In-Ga-Zn oxide (amorphous, 2:3:1 metal atomic ratio), Ga atom (bonded to 4 O; 3.41 Å from the defect) at an O vacancy holding one H (charge +1; as H on metal; the missing O was bonded to 1 In and 2 Ga; nearest metals Ga at 1.8 Å, In at 1.9 Å, Ga at 2.8 Å, Ga at 3.3 Å and Ga at 3.4 Å) by DFT (r2SCAN) (remark: not checked against measurements; a learned potential made the glass; without the cell's charged background, about 0.2 eV higher per unit of positive charge; with the core hole its sign may differ) => initial-state Ga 1s binding energy relative to the average for gallium in the defect-free film 0.25 eV, initial-state chemical shift of the Ga 1s XPS binding energy from the same atom's defect-free value -0.08 eV
amorphous indium gallium oxide with an atomic In:Ga ratio of 3:1, Ga atom (neighbours O at 1.86, 1.93, 1.94, 1.97 and 2.01 Å; nearest metal Ga at 3.13 Å), defect-free, quenched sample 5 by DFT (r2SCAN) (remark: not checked against measurements; a learned potential made the glass) => initial-state Ga 1s binding energy relative to the average for gallium in the defect-free film -0.35 eV
amorphous indium gallium oxide with an atomic In:Ga ratio of 1:2, Ga atom (bonded to 4 O; 2.78 Å from the defect) at interstitial H (charge -1; as H on metal; nearest metals Ga at 1.6 Å, In at 2.1 Å, Ga at 2.8 Å, Ga at 2.8 Å and Ga at 2.8 Å) by DFT (r2SCAN) (remark: not checked against measurements; a learned potential made the glass; usually not the lowest form at this charge; without the cell's charged background, about 0.2 eV higher per unit of positive charge; with the core hole its sign may differ) => initial-state Ga 1s binding energy relative to the average for gallium in the defect-free film 0.20 eV, initial-state chemical shift of the Ga 1s XPS binding energy from the same atom's defect-free value -0.15 eV
amorphous indium gallium oxide with an atomic In:Ga ratio of 1:1, Ga atom (bonded to 5 O; to 4 O without the defect; 3.98 Å from the defect) at an O vacancy (charge +2; the missing O was bonded to 1 In and 2 Ga; nearest metals Ga at 1.7 Å, Ga at 1.8 Å, In at 2.1 Å, Ga at 2.9 Å and Ga at 3.2 Å) by DFT (r2SCAN) (remark: not checked against measurements; a learned potential made the glass; includes a lasting rearrangement of the glass; without the cell's charged background, about 0.2 eV higher per unit of positive charge; with the core hole its sign may differ) => initial-state Ga 1s binding energy relative to the average for gallium in the defect-free film 0.36 eV, initial-state chemical shift of the Ga 1s XPS binding energy from the same atom's defect-free value 0.20 eV
In-Ga-Zn oxide (amorphous, 1:2:1 metal atomic ratio), Ga atom (bonded to 5 O; 3.87 Å from the defect) at an O vacancy holding two H (charge 0; as two H on metals; the missing O was bonded to 2 Ga and 1 Zn; nearest metals Ga at 1.7 Å, Zn at 2.6 Å, Ga at 2.6 Å, Ga at 3.1 Å and Ga at 3.1 Å) by DFT (r2SCAN) (remark: not checked against measurements; a learned potential made the glass; includes a lasting rearrangement of the glass; with the core hole its sign may differ) => initial-state Ga 1s binding energy relative to the average for gallium in the defect-free film -0.23 eV, initial-state chemical shift of the Ga 1s XPS binding energy from the same atom's defect-free value -0.08 eV
In-Ga-Zn oxide (amorphous, 3:2:1 metal atomic ratio), Ga atom (bonded to 4 O; 3.27 Å from the defect) at an O vacancy with one H 2.8 Å away (charge -1; as H on metal; the missing O was bonded to 4 In; the metals nearest to the vacant site are In at 1.7 Å, In at 2.0 Å, In at 2.2 Å, In at 2.4 Å and Ga at 3.4 Å) by DFT (r2SCAN) (remark: not checked against measurements; a learned potential made the glass; it may ionize in a larger cell; metals trap two of the electrons, and in HSE06 such forms are almost never as stable as charge +1; without the cell's charged background, about 0.2 eV higher per unit of positive charge; with the core hole its sign may differ) => initial-state Ga 1s binding energy relative to the average for gallium in the defect-free film -0.26 eV, initial-state chemical shift of the Ga 1s XPS binding energy from the same atom's defect-free value -0.02 eV
amorphous gallium zinc oxide with an atomic Ga:Zn ratio of 2:1, Ga atom (bonded to 4 O; 3.62 Å from the defect) at an O vacancy (charge 0; the missing O was bonded to 2 Ga and 1 Zn; nearest metals Ga at 1.6 Å, Zn at 1.8 Å, Ga at 2.3 Å, Ga at 2.5 Å and Zn at 3.4 Å) by DFT (r2SCAN) (remark: not checked against measurements; a learned potential made the glass; with the core hole its sign may differ) => initial-state Ga 1s binding energy relative to the average for gallium in the defect-free film 0.17 eV, initial-state chemical shift of the Ga 1s XPS binding energy from the same atom's defect-free value 0.03 eV
In-Ga-Zn oxide (amorphous, 1:4:1 metal atomic ratio), Ga atom (bonded to 4 O; 2.90 Å from the defect) at an O vacancy holding one H (charge -1; as H on metal; the missing O was bonded to 2 Ga and 1 Zn; nearest metals Zn at 1.6 Å, Ga at 1.7 Å, Ga at 1.9 Å, Ga at 3.2 Å and Ga at 3.2 Å) by DFT (r2SCAN) (remark: not checked against measurements; a learned potential made the glass; metals trap two of the electrons, and in HSE06 such forms are almost never as stable as charge +1; without the cell's charged background, about 0.2 eV higher per unit of positive charge; with the core hole its sign may differ) => initial-state Ga 1s binding energy relative to the average for gallium in the defect-free film -0.25 eV, initial-state chemical shift of the Ga 1s XPS binding energy from the same atom's defect-free value -0.05 eV
In-Ga-Zn oxide (amorphous, 1:3:6 metal atomic ratio), Ga atom (neighbours O at 1.82, 1.83 and 1.90 Å; H at 1.70 Å; nearest metal Zn at 3.08 Å; 1.7 Å from the defect) at an O vacancy holding one H (charge +1; as H on metal; the missing O was bonded to 1 Ga and 2 Zn; nearest metals Zn at 1.8 Å, Ga at 1.8 Å, Ga at 2.8 Å, Zn at 2.9 Å and Zn at 3.4 Å) by DFT (r2SCAN) (remark: not checked against measurements; a learned potential made the glass; without the cell's charged background, about 0.2 eV higher per unit of positive charge; with the core hole its sign may differ) => initial-state Ga 1s binding energy relative to the average for gallium in the defect-free film 0.05 eV, initial-state chemical shift of the Ga 1s XPS binding energy from the same atom's defect-free value 0.65 eV
amorphous gallium zinc oxide with an atomic Ga:Zn ratio of 1:1, Ga atom (bonded to 4 O; 3.78 Å from the defect) at an O vacancy holding one H (charge +1; as H on metal; the missing O was bonded to 2 Ga and 1 Zn; nearest metals Ga at 1.8 Å, Zn at 2.1 Å, Ga at 2.8 Å, Zn at 2.9 Å and Ga at 3.2 Å) by DFT (r2SCAN) (remark: not checked against measurements; a learned potential made the glass; without the cell's charged background, about 0.2 eV higher per unit of positive charge; with the core hole its sign may differ) => initial-state Ga 1s binding energy relative to the average for gallium in the defect-free film 0.07 eV, initial-state chemical shift of the Ga 1s XPS binding energy from the same atom's defect-free value 0.03 eV
amorphous Ga₂O₃, Ga atom (bonded to 5 O; 4.00 Å from the defect) at an O vacancy (charge +2; the missing O was bonded to 3 Ga; nearest metals Ga at 1.9 Å, Ga at 2.2 Å, Ga at 2.9 Å, Ga at 3.0 Å and Ga at 3.2 Å) by DFT (r2SCAN) (remark: not checked against measurements; a learned potential made the glass; includes a lasting rearrangement of the glass; without the cell's charged background, about 0.2 eV higher per unit of positive charge; with the core hole its sign may differ) => initial-state Ga 1s binding energy relative to the average for gallium in the defect-free film 0.18 eV, initial-state chemical shift of the Ga 1s XPS binding energy from the same atom's defect-free value 0.01 eV
amorphous gallium zinc oxide with an atomic Ga:Zn ratio of 1:2, Ga atom (bonded to 4 O; 3.46 Å from the defect) at an O vacancy (charge 0; the missing O was bonded to 2 Ga and 2 Zn; nearest metals Ga at 1.5 Å, Zn at 1.5 Å, Ga at 1.9 Å, Zn at 2.9 Å and Ga at 3.5 Å) by DFT (r2SCAN) (remark: not checked against measurements; a learned potential made the glass; with the core hole its sign may differ) => initial-state Ga 1s binding energy relative to the average for gallium in the defect-free film 0.12 eV, initial-state chemical shift of the Ga 1s XPS binding energy from the same atom's defect-free value -0.06 eV
amorphous gallium zinc oxide with an atomic Ga:Zn ratio of 5:1, Ga atom (bonded to 5 O; to 6 O without the defect; 3.35 Å from the defect) at an O vacancy (charge 0; the missing O was bonded to 3 Ga; nearest metals Ga at 1.5 Å, Ga at 1.5 Å, Ga at 2.0 Å, Ga at 3.2 Å and Zn at 3.3 Å) by DFT (r2SCAN) (remark: not checked against measurements; a learned potential made the glass; with the core hole its sign may differ) => initial-state Ga 1s binding energy relative to the average for gallium in the defect-free film -0.50 eV, initial-state chemical shift of the Ga 1s XPS binding energy from the same atom's defect-free value -0.16 eV
amorphous Ga-Zn oxide (Ga:Zn = 1:5), Ga atom (with a share of the trapped electrons; neighbours O at 1.86, 1.90 and 1.92 Å; nearest metal Ga at 2.55 Å; 1.46 Å from the defect) at an O vacancy (charge 0; the missing O was bonded to 2 Ga and 1 Zn; nearest metals Ga at 1.5 Å, Ga at 1.5 Å, Zn at 2.1 Å, Zn at 3.0 Å and Zn at 3.4 Å) by DFT (r2SCAN) (remark: not checked against measurements; a learned potential made the glass; with the core hole its sign may differ) => initial-state Ga 1s binding energy relative to the average for gallium in the defect-free film 0.30 eV, initial-state chemical shift of the Ga 1s XPS binding energy from the same atom's defect-free value 0.29 eV